Calculated properties

crystal & symmetry & case & method & remark & result \\
\hline
Zn2Sn2AsP3 & C2 & - & r²SCAN & - & lattice vibrational free energy at 50 K 37 meV per atom; lattice vibrational free energy at 100 K 34 meV per atom; lattice vibrational free energy at 200 K 17 meV per atom; lattice vibrational free energy at 298 K -11 meV per atom; lattice vibrational free energy at 600 K -136 meV per atom; lattice vibrational free energy at 1000 K -361 meV per atom \\
tetragonal CeNF & P4/nmm & at T = 600 K & r²SCAN & - & κ-weighted median phonon group velocity for transport along the least conductive direction 2.1 km s⁻¹; median relaxation time τ of the heat carriers in the most thermally resistive direction 3.0 ps \\
rhombohedral Cr$_{2}$(CN$_{2}$)$_{3}$ & R-3c & - & r²SCAN & - & C–N nearest-neighbor distance 1.22 Å; Cr–N nearest-neighbor distance 2.03 Å \\
half-Heusler ZrNiGe & - & hole carriers & r2SCAN+SOC & The undoped crystal's own electrons and holes change the coefficient by 10 μV/K or more up to 10¹⁸ per cm³ at 600 K and up to 10¹⁹ at 900 K, and the second set's often at heavier doping and lower temperature too. Those values, of which some even have their sign reversed, hang on the gap, and on giving electrons and holes the same relaxation time. HSE06 gives these bands a gap of 0.82 eV & thermopower S with 1e+18 carriers/cm³ at 900 K -14 μV K⁻¹; thermopower S with 1e+19 carriers/cm³ at 900 K 445 μV K⁻¹; thermopower S with 1e+20 carriers/cm³ at 900 K 377 μV K⁻¹; thermopower S with 1e+21 carriers/cm³ at 900 K 195 μV K⁻¹ \\